Relaxed structures from a DFT study of an O vacancy near the interface of amorphous SiO2 on β-Ga2O3(-201)

They can include metastable forms and reference structures, such as a clean host or a free molecule. Learned potentials proposed many of the starting structures, and made any amorphous part.

A reaction's end (Ga60HO155Si33, charge +1), relaxed in HSE06:
249
Lattice="10.5862 0 0 0.3246 10.5813 0 0 0 27.0751" pbc="T T T"
Ga 4.111 6.864 0.322
Ga 8.006 0.604 0.381
Ga 10.269 2.907 0.677
Ga 1.761 4.781 0.692
O 9.788 1.125 0.844
O 3.516 5.186 0.818
O 5.833 7.194 0.923
O 8.058 9.409 0.907
O 1.445 3.035 1.089
O 8.971 6.548 1.069
O 2.096 0.328 1.199
Ga 6.388 8.855 1.348
O 10.778 8.89 1.28
O 6.95 1.653 1.411
O 3.047 8.012 1.408
O 4.128 2.396 1.485
O 6.3 4.49 1.476
O 5.145 10.125 1.537
O 9.076 3.876 1.601
O 0.838 5.992 1.696
Ga 4.561 4.107 2.213
Ga 0.155 0.089 2.286
Ga 5.326 1.229 2.341
Ga 7.443 3.245 2.311
Ga 6.586 6.117 2.344
Ga 9.039 8.475 2.289
Ga 2.484 2.112 2.397
Ga 1.488 7.558 2.441
Ga 3.532 9.626 2.429
Ga 9.695 5.479 2.555
O 7.207 8.022 2.991
O 0.789 1.549 3.291
O 1.711 9.331 3.338
O 9.529 10.07 3.266
O 2.974 3.704 3.381
O 5.072 5.697 3.385
O 10.043 7.3 3.428
O 3.481 0.761 3.464
O 5.789 2.883 3.465
O 7.956 5.341 3.466
O 6.37 0.114 3.645
O 8.536 2.287 3.665
O 0.137 4.392 3.744
O 4.542 8.555 3.69
O 2.321 6.549 3.804
Ga 8.037 0.617 4.176
Ga 10.232 2.695 4.202
Ga 1.849 4.83 4.241
Ga 4.047 6.889 4.269
Ga 6.197 9.064 4.27
Ga 1.551 9.423 5.233
Ga 3.42 0.939 5.308
Ga 5.604 3.079 5.271
Ga 7.78 5.229 5.304
Ga 9.942 7.322 5.295
O 5.099 1.409 5.883
O 7.288 3.557 5.875
O 9.468 5.654 5.903
O 1.032 7.777 5.865
O 3.222 9.845 5.856
O 0.064 0.036 6.023
O 6.591 6.414 6.041
O 8.735 8.508 6.012
O 7.899 0.716 6.055
O 2.269 2.14 6.095
O 10.103 2.811 6.076
O 4.449 4.25 6.093
O 1.689 4.914 6.106
O 3.857 7.03 6.113
O 6.025 9.168 6.092
Ga 9.396 10.041 7.033
Ga 6.099 0.363 7.13
Ga 0.705 1.561 7.08
Ga 8.306 2.461 7.072
Ga 2.903 3.67 7.117
Ga 10.515 4.546 7.109
Ga 5.059 5.791 7.1
Ga 2.089 6.669 7.083
Ga 7.203 7.926 7.107
Ga 4.237 8.805 7.122
O 9.5 1.223 8.086
O 3.278 5.416 8.121
O 0.542 6.086 8.13
O 5.448 7.556 8.098
O 2.685 8.204 8.113
O 7.615 9.684 8.09
O 4.856 10.361 8.124
O 6.78 1.88 8.175
O 1.104 3.317 8.164
O 8.955 3.951 8.172
O 1.696 0.496 8.339
O 6.096 4.728 8.338
O 8.245 6.823 8.311
O 10.406 8.963 8.268
O 3.92 2.622 8.396
Ga 9.941 7.281 8.822
Ga 7.779 5.149 8.903
Ga 1.514 9.394 8.855
Ga 3.376 0.951 8.97
Ga 5.603 3.066 8.966
Ga 9.349 1.34 9.915
Ga 5.27 7.68 9.95
Ga 7.425 9.825 9.95
Ga 0.953 3.422 10.03
Ga 3.128 5.524 9.964
O 6.985 8.101 10.422
O 9.142 10.264 10.43
O 4.811 5.984 10.479
O 0.398 1.78 10.6
O 2.622 3.889 10.628
O 9.823 7.302 10.683
O 4.191 8.92 10.695
O 1.317 9.413 10.696
O 3.145 1.148 10.791
O 5.623 3.242 10.831
O 7.661 5.197 10.788
O 2.044 6.763 10.787
O 5.99 0.363 10.852
O 10.366 4.572 10.945
O 8.312 2.293 11.264
Ga 7.977 7.034 11.599
Ga 10.222 9.169 11.599
Ga 0.499 6.184 11.676
Ga 2.703 8.373 11.739
Ga 5.731 4.933 11.782
Ga 1.486 0.696 11.903
Ga 6.411 1.851 11.991
Ga 3.538 2.791 12.003
Ga 8.778 4.141 11.979
Ga 4.661 10.454 11.953
O 8.654 8.637 12.465
O 10.381 0.162 12.65
O 6.365 6.464 12.646
O 2.935 10.003 12.688
O 4.751 1.587 12.791
O 4.203 4.41 12.831
O 0.677 7.844 12.836
Ga 9.121 1.411 12.861
O 1.926 2.306 12.935
O 1.4 5.168 13.039
O 8.942 5.937 12.954
O 3.642 7.291 13.031
O 6.965 3.653 13.206
O 5.689 9.381 13.188
O 9.677 3.095 13.348
O 7.499 0.751 13.385
Ga 3.093 5.671 13.539
Ga 7.469 9.518 13.498
Ga 0.831 3.537 13.721
Ga 5.38 7.644 13.72
Si 8.369 6.576 14.406
Si 0.514 7.855 14.456
O 7.367 7.865 14.522
Si 6.955 3.877 14.837
O 0.804 9.366 14.943
O 9.739 7.203 15.047
O 1.624 6.871 15.094
O 7.739 5.269 15.175
O 4.838 7.301 15.429
O 5.468 3.926 15.526
O 0.737 4.166 15.455
O 7.673 2.602 15.606
O 3.127 5.161 15.64
O 9.239 0.399 15.76
Si 1.486 5.488 15.94
Si 0.476 10.381 16.122
O 1.097 1.117 16.36
Si 8.096 1.32 16.436
Si 4.151 4.12 16.419
O 3.17 2.837 16.524
Si 4.873 8.113 16.768
O 3.904 9.44 16.872
O 6.911 0.519 17.145
O 6.393 8.619 17.135
Si 2.084 1.988 17.345
O 0.932 5.896 17.386
H 10.011 2.066 17.492
O 0.509 9.502 17.459
O 9.085 1.875 17.75
O 4.479 4.638 17.923
O 4.309 7.226 18.02
Si 6.734 9.848 18.106
O 8.179 4.18 18.212
O 2.99 1.076 18.285
O 1.072 2.819 18.341
Si 3.788 10.128 18.341
Si 10.736 6.273 18.747
O 9.119 6.499 18.722
Si 4.861 5.954 18.819
O 6.472 6.129 18.881
O 5.332 10.157 18.9
Si 0.986 9.175 18.969
Si 8.665 2.913 19.095
Si 7.91 5.504 19.122
O 7.952 9.52 19.121
O 2.563 9.444 19.167
O 0.772 7.625 19.322
O 7.332 2.18 19.641
Si 0.373 3.411 19.72
O 0.415 5.022 19.723
O 10.523 10.077 19.838
O 4.258 5.926 20.312
Si 8.997 9.755 20.341
O 7.968 4.852 20.621
Si 7.005 1.536 21.126
O 1.102 3.018 21.086
O 8.134 0.407 21.218
O 5.521 0.927 21.282
O 9.119 8.501 21.341
O 3.351 10.207 21.686
O 3.402 2.237 21.904
Si 4.344 5.547 21.902
Si 7.288 4.343 22.035
Si 4.106 0.815 22.093
O 7.356 2.729 22.144
O 5.719 4.697 22.064
Si 2.233 3.281 22.246
O 2.977 4.718 22.215
O 0.902 8.751 22.518
Si 9.853 8.613 22.797
Si 2.174 9.752 22.782
O 4.467 6.789 22.926
O 1.193 0.576 23.199
O 8.237 4.943 23.168
O 9.31 9.957 23.523
O 9.344 7.308 23.597
O 4.449 0.609 23.659
O 1.498 3.048 23.685
O 3.046 9.204 24.012
Si 8.255 6.227 24.157
O 6.721 6.663 24.231
Si 5.21 7.21 24.345
Si 0.95 1.667 24.352
O 5.531 8.811 24.45
Si 4.397 9.923 24.589
O 9.961 1.568 24.702
Si 9.026 0.225 24.9
O 8.687 5.796 25.629
O 4.304 6.79 25.589
O 7.709 0.721 25.653
O 1.716 1.347 25.748
O 9.963 9.709 25.933
O 4.118 10.419 26.102
O 10.799 7.225 26.309
O 1.833 9.323 26.341
Si 2.293 0.119 26.654
O 10.697 4.64 26.722
Si 0.389 8.765 26.711
Si 9.774 6.038 26.785
